Simulation summary

| formula | case | theory | remark | surface-normal component of the infrared intensity per cell [km/mol] |
|---|---|---|---|---|
| otherwise H-passivated Si(001)-(2×1) surface | band of the antisymmetric B-H stretch of BH2 bonded to two Si (one mode per cell) at the reacting site after the step B2H6(g) → BH3* + BH3(g) (at the two atoms of one dimer (bare Si and bare Si)), 2.4 nm² per periodic cell | r²SCAN+rVV10 | not checked against measurements; this method's intensities are noisy on Si and Ge, and weak ones by twofold or more; the product may have lower forms | 0.2 |